Simulation summary

Fe₅Pt₃ (I4/mmm) by r2SCAN → magnetization M 2.04 Bohr magnetons per atom
lonsdaleite germanium, shear strain of +1.5% between the [0001] and [11̄00] directions by r2SCANh → calculated electronic band gap 0.51 eV
CsMnBr₃ (caesium manganese bromide) (P6₃/mmc), (0001) in-plane biaxial strain of +1% by r2SCAN (remark: not the ground state) → conduction-band effective mass 1.50 m_e
AlC₂InMo₄ (P6̄m2) by LDA → formation energy from the elements -0.15 eV atom⁻¹
Mg₂O₃Te₂Zn₃ (P1) by HSE06 → conduction-band effective mass 0.18 m_e
GeO₆PbSe (P312), -0.75% [0001] uniaxial strain by HSE06 → mean transverse normal strain 0.122 %
CdB₂O₄ (cadmium metaborate) (I4/m) by r2SCAN → conduction-band effective mass 0.58 m_e
As₃MoPRe (Cm) by PBEsol → average volume per atom 15.8 Å³/atom
AgGa₆Sn (Amm2) by BEEF-vdW (remark: doubtful: it includes the strain energy of another functional's geometry) → relative energy E_rel (reference: P4/mmm ordering) 0.874 meV/atom
As₂Ba₃S₈ (P3̄m1) by PBEsol (remark: doubtful) → direction-averaged optical dielectric constant 6.095, directionally averaged long-wavelength refractive index 2.469
F₂FeS₆ (P1̄), AFM stacking of FM (001) layers by r2SCAN0 → magnetization M 0.00 Bohr magnetons per atom
GaMg₂O₆Pd (R3) by optB86b-vdW → DOS near EF (about ±0.2 eV) 0.596 states/eV per atom
Cd₃Mg₄MnS₄Te₄ (Cm) by HSE06 → magnetization M 0.31 Bohr magnetons per atom
Y2SSe2 (R3m) by vdW-DF2 → average volume per atom 29.8 Å³/atom
Cs₈SSeTe₂ (P2/m), in the unit cell of Rb₈SeSTe₂ by r2SCAN → conduction-band effective mass 0.33 m_e
AlAs₂In (P3m1) by HSE06 → calculated electronic band gap 1.37 eV
AlIrSc (P6̄2m) by HSE06 → calculated electronic band gap 0.00 eV
AgInTe2 (Pca21) by rVV10 (remark: doubtful: it includes the strain energy of another functional's geometry) → relative energy E_rel (reference: Pna21 ordering) 48.13 meV/atom
VSiC2 (R3m) by vdW-DF-cx → calculated electronic band gap 0.00 eV
MnNaSb₂ (P4/nmm) by LDA (remark: doubtful: it relaxed to a cell whose proportions differ from the given one's by over 8%) → magnetization M 0.00 Bohr magnetons per atom
Sc2CoGa (P4/mmm) by r2SCAN → elastic constant C12 60.16 GPa, elastic constant C13 75.48 GPa, elastic constant C33 116.1 GPa, elastic constant C44 78.69 GPa, max. atomic spin moment ms 1.480 Bohr magnetons, Poisson's ratio from the Hill-averaged bulk and shear moduli 0.259
SrLa2SnO6 (R3), -1% biaxial strain in the (0001) plane by mBJ (remark: doubtful) → harmonic mean of the directional hole effective masses 2.198 m_e
HfPtSe₄ (P1) by r2SCAN+D3(BJ) → formation energy from the elements -0.93 eV atom⁻¹
Sr2CoPt3Si4 (P-4m2) by r2SCAN → elastic constant C13 93.77 GPa, elastic constant C33 166.8 GPa, elastic constant C44 68.10 GPa, max. atomic spin moment ms 1.227 Bohr magnetons, Poisson's ratio from the Hill-averaged bulk and shear moduli 0.308, speed of sound (longitudinal, polycrystalline) 4.602 km s⁻¹